{"formula": "MoTiS2Te2", "sg": "P-6m2, no. 187", "xc": "r2SCAN+rVV10", "lowest optical phonon at the zone centre (negative if imaginary) [cm⁻¹]": 30.60}
{"formula": "Mg2CdO3", "sg": "P-3m1", "case": "+1.6% biaxial strain in the (10-10) plane", "xc": "GLLB-SC", "calculated band gap [eV]": 3.86}
{"formula": "Li2LaYTe4 (lithium lanthanum yttrium telluride)", "sg": "P2/m, no. 10", "xc": "GGA-PBEsol", "remark": "doubtful", "static permittivity": 20.7}
{"formula": "GaAl4P5", "sg": "Imm2", "xc": "N12", "hole mass (harmonic mean over directions) [m_e]": 0.351}